{"formula": "tetragonal MoSb4O12", "sg": "I4/mmm, tetragonal", "xc": "r2SCAN+U", "total magnetic moment per atom [μB per atom]": 0.00}
{"formula": "Co3Ga2Ge", "sg": "Cmmm", "xc": "r2SCAN", "total magnetic moment per atom [μB per atom]": 0.32}
{"formula": "orthorhombic Mg14ZrMn", "sg": "Amm2, orthorhombic", "xc": "r2SCAN", "total magnetic moment per atom [μB per atom]": 0.00}
{"formula": "monoclinic CrMo2Se4S2", "sg": "Pc, monoclinic", "xc": "r2SCAN+rVV10", "total magnetic moment per atom [μB per atom]": 0.00}
{"formula": "trigonal KCaCrF6", "sg": "P-31c, trigonal", "xc": "r2SCAN+U", "total magnetic moment per atom [μB per atom]": 0.33}
{"formula": "Ce2O2S", "sg": "P-3m1", "xc": "r2SCAN", "total magnetic moment per atom [μB per atom]": 0.40}
{"formula": "SrPb2PuO6", "sg": "C2/m", "xc": "r2SCAN", "total magnetic moment per atom [μB per atom]": 0.20}
{"formula": "tetragonal Y5Ga2Sn", "sg": "I4/mcm, tetragonal", "xc": "r2SCAN", "total magnetic moment per atom [μB per atom]": 0.10}
{"formula": "orthorhombic M-type LaFe12O19", "xc": "r2SCAN+U", "total magnetic moment per atom [μB per atom]": 0.66}
{"formula": "Zr2Co2Ni", "sg": "C2/c", "xc": "r2SCAN", "total magnetic moment per atom [μB per atom]": 0.00}
{"formula": "cubic Cs2PaAt6", "sg": "Fm-3m, cubic", "xc": "r2SCAN+rVV10", "total magnetic moment per atom [μB per atom]": 0.00}
{"formula": "monoclinic La3NiSn3", "sg": "C2/m, monoclinic", "xc": "r2SCAN", "total magnetic moment per atom [μB per atom]": 0.14}